First-principles data

1. In-Ga-O in the amorphous phase (In:Ga at. ratio 1:1), O atom (bonded to 3 In and 1 Ga; to 2 In and 1 Ga without the defect; 3.97 Å from the defect) at an O vacancy holding one H (charge +1; as H on metal; the missing O was bonded to 2 In and 1 Ga; nearest metals In at 1.8 Å, In at 2.0 Å, Ga at 2.8 Å, In at 3.6 Å and Ga at 3.7 Å): LAK on r2SCAN geometries (remark: such values missed their lab check; a learned potential made the glass; includes a lasting rearrangement of the glass) C_Q(¹⁷O) -2.11 MHz
2. reaction NH3* → NH2* + H* on Ru(0001) precovered with 0.6 cymene per nm², 1.59 nm² cell, cymene: p-cymene: harmonic transition-state theory on r2SCAN+rVV10//rev-vdW-DF2 (remark: the same calculation in rev-vdW-DF2 missed its lab check on clean surfaces' barriers) log10 of the forward rate constant in s⁻¹ at 200 °C 0.7, log10 of the forward rate constant in s⁻¹ at 300 °C 2.9, log10 of the forward rate constant in s⁻¹ at 400 °C 4.4, lg(k_rev/s⁻¹) at 300 °C, site-normalised, unit coverages 0.2
3. amorphous SiO2 with 4.1 × 10¹⁴ F atoms/cm², etch step (*O)2SiF2 + CF4(g) → (*O)SiF3 + *OCF3 (CF4 breaking the Si-O back bond), site: Si, initial bonds: F 1.56 Å, F 1.58 Å, O 1.60 Å, O 1.61 Å, bond broken: 1.61 Å, cell area: 1.45 nm²: transition-state theory on HSE06-D3(BJ)//r2SCAN+rVV10 with a ωB97M-V cluster correction (remark: r2SCAN+rVV10 missed its lab check on barriers; one patch of a glass that a learned potential made; one site of one small amorphous model; the surface is metastable, as it has a lower form) log base 10 of the number of barrier crossings per second per open site from the gas at 25 °C and 1 Torr -51.9, log base 10 of the number of barrier crossings per second per open site from the gas at 250 °C and 1 Torr -28.8, log base 10 of the number of barrier crossings per second per open site from the gas at 600 °C and 1 Torr -16.3, decadic logarithm of the barrier-crossing rate constant in s⁻¹ from the adsorbed state at 25 °C -45.0, decadic logarithm of the barrier-crossing rate constant in s⁻¹ from the adsorbed state at 250 °C -20.6
4. In-Ga-Zn oxide (amorphous, 3:1:1 metal atomic ratio), O atom (bonded to 4 In; 2.71 Å from the defect) at interstitial H (charge -1; as H on metal; nearest metals In at 1.9 Å, In at 2.0 Å, In at 2.7 Å, Zn at 2.9 Å and In at 3.2 Å): r²SCAN (remark: such values missed their lab check; a learned potential made the glass; usually not the lowest form at this charge; includes a lasting rearrangement of the glass) C_Q(¹⁷O) -2.31 MHz, η (EFG) 0.39
5. HfO2 (amorphous, 6.7 surface OH per nm²), Si atom (bonded to 2 N and 2 C) of intact adsorbed SiMe2(NMe2)2, areal coverage of 0.84 per square nanometer: PBEsol ΔSCF on r2SCAN+rVV10 geometries (remark: its lab check passed, but had no case like this; one small patch, and a learned potential made the glass) Si 2p3/2 core-electron binding energy (CEBE) from the adsorbate-free substrate's vacuum level on a scale anchored to one measured line 105.46 eV
6. In-Ga-Zn oxide (amorphous, 1:1:2 metal atomic ratio), Ga atom (neighbours O at 1.80, 1.81, 1.86 and 1.94 Å; nearest metal Zn at 3.16 Å; 2.41 Å from the defect) at interstitial H (charge +1; as a hydroxyl; nearest metals Ga at 2.4 Å, Zn at 2.5 Å, Zn at 2.6 Å, Zn at 2.8 Å and Ga at 2.9 Å): LAK ΔSCF on r2SCAN geometries (remark: not checked against measurements; a learned potential made the glass; without the cell's charged background, about 0.2 eV higher per unit of positive charge) Ga 2p XPS binding energy shift vs. the mean over Ga atoms in the defect-free film 0.20 eV
7. La_Ti in the TiN(001)–m-HfO2(010)–TiN(001) capacitor stack, site coordinated to 5 N and 1 O, 1.0 Å from the electrode's surface plane at interface 1, 9.4×10¹³ cm⁻²: r²SCAN (remark: one site in one model) distance from the La atom to its nearest bonded neighbour, O 2.29 angstrom, lanthanum Bader charge 1.95 e
8. amorphous InGaZnO4 (cooled at 3 K/ps), O atom (neighbours Zn at 1.99 Å (which has 4 O), In at 2.17 Å (6 O), In at 2.25 Å (6 O), In at 2.27 Å (6 O); 2.47 Å from the defect) at interstitial H (charge 0; as H on metal; nearest metals Zn at 1.8 Å, Zn at 1.9 Å, In at 2.5 Å, Ga at 2.8 Å and Zn at 3.4 Å): LAK on r2SCAN geometries (remark: a learned potential made the glass; the structure isn't a minimum in HSE06; this form is never the stable one in HSE06) contact hyperfine parameter for O-17 -27.5 MHz, smallest-magnitude principal value of the ¹⁷O hyperfine tensor -14.3 MHz, intermediate-magnitude principal component of the oxygen-17 hyperfine interaction -14.6 MHz, largest-magnitude principal value of the ¹⁷O hyperfine tensor -53.7 MHz
9. HI on the Al-terminated (110) surface of Al3Ta: detailed balance with unit sticking on r2SCAN+rVV10//rev-vdW-DF2 (remark: the same calculation in rev-vdW-DF2 missed its lab check on binding energies; some starts fell apart, so it may be short-lived) log10(kd/s⁻¹) for desorption at 200 °C 11.7, log10(kd/s⁻¹) for desorption at 300 °C 12.1, log10(kd/s⁻¹) for desorption at 400 °C 12.4
10. gas-phase dissociative ionization e⁻ + i-C3F7OCH3 → CH3OCFCF3⁺ + CF3 + 2 e⁻, parent molecule: heptafluoroisopropyl methyl ether: ωB97M-V//ωB97X-D3(BJ) thermodynamic threshold (T = 0 K) 11.23 eV
11. S impurity at the Σ9 (221)[1-10] symmetric tilt grain boundary in face-centered cubic Rh, minimum-energy interstitial configuration, one solute per 0.87 nm²: r²SCAN (remark: this method missed its lab check) segregation energy from substitutional solution in bulk rhodium (negative when the solute is bound) -1.64 eV
12. diamond cubic Si (Fd-3m), interstitial C, in its lowest form at each charge: DD-r2SCAN relaxation volume in charge state 0 7.9 Å3, lower bound over defect orientations of the formation energy change per unit tensile biaxial strain in the (001) plane, defect charge 0 -153 meV/%, maximum dE_f/dε over defect orientations for biaxial tensile strain in the (001) plane, charge state 0 120 meV/%, strain derivative of the defect formation energy for uniaxial stress along [110] (tensile strain positive), charge state 0, minimum over defect orientations -72 meV/%, strain sensitivity of the defect formation energy under [110] uniaxial tensile stress, signed maximum over orientations (q = 0) 105 meV/%
13. Si-doped monoclinic Hf0.5Zr0.5O2 (P21/c) with 3.12% of cation sites substituted, zero stress, one Zr16Hf15SiO64 special quasirandom structure (SQS): r2SCAN+rVV10 tr(ε^S)/3 (static, relative) 18.2, minimum principal value of the static relative permittivity tensor at fixed strain 15.2, intermediate principal value of the clamped static dielectric tensor 18.7, maximum principal value of the clamped static dielectric tensor (constant strain) 20.7
14. amorphous SiOₓ with x = 1.75 (modelled as Si40O70), reaction Si-O + HF → Si-F + H-O of one molecule with one Si-O bond, at one 1.62 Å bond picked as typical, with the attacked Si bonded to 4 O, and the leaving O to 2 Si at an angle of 135° to the bond: PBE0-D3(BJ) on r2SCAN+rVV10 geometries (remark: the glass is a bond-switching model) calculated zone-centre energy gap of the cell prior to the molecule's arrival 6.75 eV, calculated supercell band gap at Γ with the unreacted molecule nearby 6.75 eV
15. H2O2-induced Ge–N bond breaking without O–O dissociation at an oxidized germanium nitride surface in water (cluster model: Ge(OH)3-NH2), 3 added explicit waters, c(etchant) = 1 mol/L, along the associative path: ωB97M-V/C-PCM//B3LYP-D4 (remark: this method missed its lab check) reactant-complex free energy at 25 °C, referenced to the free reactants 12.8 kJ/mol, Gibbs free energy of the first transition state (Ge-O bond formation and 2 H transfers) relative to the separated reactants at 25 °C 50.6 kJ/mol, free-energy difference at 25 °C (first intermediate, an adduct, minus separated reactants) -15.2 kJ/mol, ΔG of TS2 vs. separated reactants (Ge–O formation, 25 °C) 24.0 kJ/mol, ΔG(IM2) relative to isolated reactants (adduct, T = 25 °C) 11.8 kJ/mol, Gibbs free energy change at 25 °C from the separated reactants to the third transition state (3 H transfers) 38.9 kJ/mol
16. bare MgO (100) substrate, surface Mg atom (bonded to 5 O, and to C of the adsorbate; 0.1 Å above the adsorbate-free surface's top heavy atom) beside intact adsorbed CF2, areal coverage of 0.71 per square nanometer: r2SCAN on r2SCAN+rVV10 geometries (remark: at best metastable, as a reacted form is lower) ground-state partial charge on Mg from Bader analysis 1.66 e, final-state partial charge on Mg from Bader analysis, including the charge of the core hole 2.23 e
17. isolated neutral Zn–Zr atom pair, lowest state found, positive when the dipole vector (− to +) points toward Zr: scalar-relativistic r2SCAN dipole moment at a separation of 2.2 Å 0.91 D, dipole moment at a separation of 2.4 Å 0.72 D, dipole moment at a separation of 2.6 Å 0.69 D
18. BN (F-43m), arsenic at an interstitial site: DD-RSH-CAM (remark: a lower state may be missing; a charge may not be stable; the guest may have taken a host atom's site; this method missed its lab check) (4+/3+) level relative to the valence band maximum 0.17 eV, (4+/3+) level's depth below the conduction band minimum 6.37 eV
19. the Σ3 (441)/(225)[1-10] asymmetric tilt grain boundary in fcc Ag: GGA-PBEsol (remark: the same calculation in r2SCAN missed its lab check; sensitive to the k-points) grain boundary energy per unit area 0.252 J m-2
20. free-standing 2H-MoS2 monolayer with Na at the Mo site: rev-vdW-DF2 (remark: a lower bound, as the guest's own compounds aren't counted; not checked against measurements) neutral defect formation energy (Mo-rich, Na from bcc Na) 5.55 eV, neutral defect formation energy (S-rich, Na from bcc Na) 2.87 eV
21. interstitial-type H defect near the boundary of non-crystalline Al2O3 on non-crystalline InGaZnO4, d = 4.5 Å from interface 1 into a-InGaZnO4, bonding: 1 O (q = +1), 1 Ga (q = -1): HSE06 (remark: one site in one model; shallow levels aren't counted; its depth differs with its charge) equilibrium charge state over the entire bandgap of amorphous InGaZnO4 1 e
22. gas-phase dissociative ionization e⁻ + HfCl3(OtBu) → HfCl3 + OtBu⁺ (rearranged) + 2 e⁻: r2SCAN-D4//ωB97X-D3(BJ) (remark: not checked against measurements) thermodynamic threshold (T = 0 K) 11.29 eV
23. sinoite (Si2N2O), vacancy–fluorine defect pair (V(Si)–F(O)), charge -1, spin 1, about C1 symmetry, nucleus: Si with 1 O at 1.62 Å and 3 N at 1.68 to 1.74 Å, 1.68 Å from the atom with the most spin: PBEsol on HSE06 geometries (remark: the isotropic part lacks core polarization) ²⁹Si a_iso 12.6 MHz, b(²⁹Si) (A∥ = a + 2b) -1.12 MHz
24. strontium- and tin-codoped wurtzite GaN, with 25% and 25% of cation sites occupied, respectively, cell relaxed to zero stress, single Ga24Sr12Sn12N48 SQS, all units switched together via the layered hexagonal phase: r2SCAN+rVV10 (remark: not checked against measurements; a structure has almost no gap, so the k-mesh may be too coarse; an electronic state is unsure) polarization reversal barrier 277.4 meV per formula unit, energy of the polarization-reversed state with respect to the starting state, for a fixed dopant arrangement -6.7 meV per formula unit